First-principles data

| formula | symmetry | system | method | remark | result |
|---|---|---|---|---|---|
| hydroxylated monoclinic HfO2(-111) surface (2.3 terminal OH/nm², 2.3 bridging OH/nm²) | - | O atom (bonded to C, and to Hf of the surface; O-C 1.18 Å, O-surface Hf 2.43 Å) of intact adsorbed CoCp(CO)2, areal coverage of 0.76 per square nanometer | HSE06 ΔSCF on r²SCAN+rVV10 geometries | its lab check passed, but had no case like this; a bond of the surface opens; less sure, as electrons probably drifted into a level that the hole pulls down | EB(O 1s) (adsorbate-free surface E_vac = 0, calibrated to one experimental line) 538.13 eV; ΔBE(O 1s) vs. the substrate peak 2.93 eV |
| Si–O bond cleavage in Si(OH)2F-OSiH3 (SiO2 cluster model) by OH⁻ and N(CH3)4⁺ in aqueous solution | - | reactants plus 3 explicit H2O, preformed etchant complex conc. 1 M, associative mechanism | ωB97M-V/SMD//B3LYP-D4 | this method missed its lab check | reactant complex (RC) electronic energy relative to infinitely separated reactants -108.5 kJ/mol; electronic energy of the first transition structure (Si–O formation accompanied by 2 H transfers) measured from the reactants at infinite separation -54.8 kJ/mol; electronic energy of the adduct intermediate relative to the separated reactants -120.1 kJ/mol; relative electronic energy of TS2 (Si-O scission, separated reactants as zero) -71.2 kJ/mol; electronic energy of the exit-channel complex relative to the separated-reactant asymptote -105.2 kJ/mol |
| cubic boron monoarsenide | - | iron interstitial, neutral charge state, spin magnetic moment 2 μB | PBEsol | from a small supercell, whose images affect the defect strongly | interatomic separation r(Fe-B) for the 4 B atoms closest to Fe 2.11 Å; Fe–B stretching force constant for the 4 nearest B neighbors 3.9 eV/Å²; interatomic separation r(Fe-As) for the 6 As atoms closest to Fe 2.46 Å; Fe–As stretching force constant for the 6 nearest As neighbors 4.3 eV/Å² |
| Br⁺ elimination from SiFClBrI⁺ in vacuum to yield SiFClI | - | - | ωB97M-V//ωB97X-D3(BJ) | not checked against measurements | dissociation energy at 0 K 5.67 eV |
| reaction Co(NO)* → Co* + NO* on Al/Co-terminated CoAl(110) | - | - | optB88-vdW//rev-vdW-DF2 | this method puts whole depositions too far uphill; the program warned about an electronic state | ΔE_rxn (species adsorbed separately) -0.05 eV |
| the gas-phase dissociative ionization e⁻ + Sb(NMe2)2 → Sb(NMe2)⁺ + NMe2 + 2 e⁻ | - | - | r²SCAN-D4//ωB97X-D3(BJ) | not checked against measurements | thermodynamic threshold energy at 0 K 8.73 eV |
| Si-Ge bond-breaking step in wet etching of SiGe (modeled by the SiH2F-GeH3 cluster) by liquid water | - | associative route in pure H₂O, 3 explicit waters in addition to the reactants | ωB97M-V/SMD//B3LYP-D4 | this method missed its lab check; ωB97M-V's barriers for Ge and SiGe are far above those from measured etch rates | gas-phase electronic contribution to ΔG‡ at 25 °C 99.2 kJ/mol; solvation part of ΔG_act (continuum model, T = 25 °C) -65.9 kJ/mol; ZPE contribution to ΔG‡ at 25 °C -0.6 kJ/mol; thermal enthalpy correction to ΔG‡ (excluding ZPE) at 25 °C 0.9 kJ/mol; −TΔS contribution to ΔG‡ at 25 °C 36.5 kJ/mol |
| gas-phase dissociative electron attachment e⁻ + Si(NH2)(OMe)2 → Si(NH2)(OMe)⁻ + OCH3 | - | - | r²SCAN-D4//ωB97X-D3(BJ) | not checked against measurements | thermodynamic threshold energy at 0 K 3.18 eV |
| gaseous Al(CH3O)(CH3)2 | - | 10 Pa partial pressure, N2 buffer gas at 100 Pa | unimolecular rate theory on CCSD(T)//PBE0-D3(BJ) | the same calculation in ωB97M-V missed its lab check on main-group rates | log10 of the total unimolecular decomposition rate constant in s⁻¹ at 100 °C, one-step channels -14.6; log10 of the total unimolecular decomposition rate constant in s⁻¹ at 200 °C, one-step channels -8.7; log10 of the total unimolecular decomposition rate constant in s⁻¹ at 300 °C, one-step channels -4.9; log10 of the total unimolecular decomposition rate constant in s⁻¹ at 400 °C, one-step channels -2.2; thermal decomposition temperature, defined by k = 0.01 s⁻¹ for total one-step unimolecular decomposition 405 °C |
| the gas-phase reaction Zr(nPr)(NMe2)3 → ZrH(NMe2)3 + propene | - | - | transition-state theory on CCSD(T)//PBE0-D3(BJ) | not checked against measurements | log10 k∞ (s⁻¹) at 200 °C -1.7; log10 k∞ (s⁻¹) at 300 °C 0.9; log10 k∞ (s⁻¹) at 400 °C 2.7 |
| gas-phase electron-impact dissociative ionization e + FeI(CO)2 → Fe(CO)2⁺ + I + 2e | - | - | B2GP-PLYP-D3(BJ)//ωB97X-D3(BJ) | not checked against measurements | thermodynamic threshold energy at 0 K 9.27 eV |
| extra antimony atom in organosilicate glass (SiCOH) in which every Si bears one methyl group | - | defect charge 0, energetically preferred site of each cell, arithmetic mean over cells | PBEsol on r²SCAN geometries | not checked against measurements; the glass is a bond-switching model | formation energy in the Sb-rich limit (bulk Sb reference) 2.38 eV; solution energy referenced to the isolated Sb atom -0.72 eV |
| interstitial H atom in the vicinity of the a-SiO2/a-InGaZnO4 interface | - | amorphous InGaZnO4 layer, 4.0 Å away from interface 2, bonded to 1 oxygen when the charge is +1 and to 1 gallium when it is -1 | HSE06 | one site in one model | total spin magnetization in charge state 0 1 Bohr magnetons; IAO charge of the H atom, charge state 0 -0.04 e; maximum Hirshfeld spin moment on a single atom (H), charge state 0 0.44 Bohr magnetons |
| Si3≡C• dangling bond near the SiO2/4H-SiC(1-100) interface | - | 1.4 Å into the 4H-SiC from interface 2, Fermi level at the VBM of 4H-SiC, against H2 molecules | HSE06 | one site in one model; not checked against measurements | E_form(q = +1) with respect to the H-passivated site 2.35 eV; E_form(q = 0) with respect to the H-passivated site 2.15 eV; E_form(q = -1) with respect to the H-passivated site 3.87 eV |
| interstitial O in amorphous In-Ga oxide (In:Ga = 2:1) | - | at a site where it rests at charge 0 as a peroxide ion, with O bonded to In at 2.18 Å, In at 2.23 Å, In at 2.26 Å, and O bonded to In at 2.17 Å, In at 2.43 Å, In at 2.56 Å | r2SCAN | a learned potential made the glass; not checked against measurements, and a related check on crystals missed; the RPA puts such levels lower in energy; one site in one model | (0/-2) defect level below the bottom of the conduction band 0.63 eV |
| SiO on the Al-terminated (100) surface of RuAl | - | - | RPBE//rev-vdW-DF2 | the same calculation in rev-vdW-DF2 missed its lab check on binding energies | harmonic ΔG_ads at 200 °C, 10 Pa -0.84 eV; harmonic ΔG_ads at 300 °C, 10 Pa -0.59 eV; harmonic ΔG_ads at 400 °C, 10 Pa -0.34 eV |
| substitutional OH on the Se site in a freestanding 2H-WSe2 monolayer | - | - | rev-vdW-DF2 | a lower bound, as the guest's own compounds aren't counted; not checked against measurements | formation energy of the neutral defect under W-rich conditions, with O from O2 gas and H from H2 gas -1.12 eV; formation energy of the neutral defect under Se-rich conditions, with O from O2 gas and H from H2 gas -0.38 eV |
| gaseous OsBr2 | - | name: osmium dibromide | ωB97X-D3(BJ) | - | center-to-ligand Os-Br separation 2.353 Å; bromine–osmium–bromine angle 180 ° |
| H2O + GeH2(SiH3)2 reaction yielding H2 + GeH(OH)(SiH3)2 in water | - | undissociated solutes at 1 mol L⁻¹ in pure water, no explicit solvent molecules | PBE0-D3(BJ)/SMD//B3LYP-D4 | checked against only a few measurements | ΔG_rxn at 25 °C 16.5 kJ/mol |
| organosilicate glass (SiCOH) with one methyl group to three Si (modelled as Si30C10O55H30) | - | one HCl molecule, at one cell's bottleneck, centred 1.31 Å from the nearest atom of the undisturbed glass, closest contact H to H 2.37 Å | r²SCAN on r²SCAN+rVV10 geometries | not checked against measurements; the glass is a bond-switching model; what the saddle joins is unconfirmed; a lower path may be missing; the top is approximate, as no saddle converged | overall permeation barrier along the optimal minimum-energy path (MEP) through the glass, referenced to the isolated gas species 0.79 eV; activation energy for diffusion, from the most stable site to the top of the easiest path through the glass 1.02 eV |
| two-atom system of uncharged Ca and Ge in free space | - | lowest-energy electronic solution found, head-on encounter, energy as ECM | scalar-relativistic r²SCAN | not checked against measurements | distance of closest approach at 1 eV 2.021 Å; distance of closest approach at 3 eV 1.844 Å; distance of closest approach at 10 eV 1.564 Å; distance of closest approach at 30 eV 1.297 Å; distance of closest approach at 100 eV 1.012 Å; distance of closest approach at 300 eV 0.750 Å |
| two-atom system of uncharged Co and Kr in free space | - | lowest-energy electronic solution found, head-on encounter, energy as ECM | scalar-relativistic PBE0 | not checked against measurements | distance of closest approach at 1000 eV 0.577 Å; distance of closest approach at 3000 eV 0.3999 Å |
| zinc-blende GeSi | F-43m | In on Ge's site, ordered model, charge -1, no free-carrier scattering, 1e20 defects/cm³ | HSE06 (partly with r²SCAN force constants) + T-matrix and Boltzmann transport | the same calculation in r2SCAN missed its lab check on dopants that give free carriers; the real, disordered material conducts heat much less well | mean rate of pure mass-difference scattering of phonons by defects at 0.5 THz 0.0033 ns⁻¹; mean rate of pure mass-difference scattering of phonons by defects at 1 THz 0.060 ns⁻¹; mean rate of pure mass-difference scattering of phonons by defects at 1.5 THz 0.41 ns⁻¹; mean rate of pure mass-difference scattering of phonons by defects at 2 THz 2.4 ns⁻¹; mean rate of pure mass-difference scattering of phonons by defects at 3 THz 28 ns⁻¹; mean rate of pure mass-difference scattering of phonons by defects at 4 THz 16 ns⁻¹ |
| amorphous InGaZnO_x (In/Ga/Zn molar ratio 4/1/1) | - | O atom (bonded to 3 In and 1 Zn; 2.59 Å from the defect) at an O vacancy holding one H (charge -1; as H on metal; the missing O was bonded to 3 In and 1 Ga; nearest metals In at 2.2 Å, In at 2.2 Å, Ga at 2.6 Å, In at 2.9 Å and In at 3.0 Å) | LAK on r²SCAN geometries | such values missed their lab check; a learned potential made the glass; metals trap two of the electrons, and in HSE06 such forms are almost never as stable as charge +1; includes a lasting rearrangement of the glass | electric quadrupole coupling constant C_Q of the O-17 nucleus 3.08 MHz |